Computed values

Crystal  Symmetry  System  Method  Electronic density of states near the Fermi level (within about 0.4 eV) [states/eV per atom]  Spin polarization P close to the Fermi level [%]  Total magnetic moment per cell [μ_B]  Highest spin magnetic moment among all atomic sites [μ_B]
Hf<sub>2</sub>TiCr<sub>2</sub>N<sub>5</sub>  R-3m  neutral Hf on the Ti site (Hf<sub>Ti</sub>), cell size N<sub>atoms</sub> = 40  TM  0.293  -12.11  20.72  2.516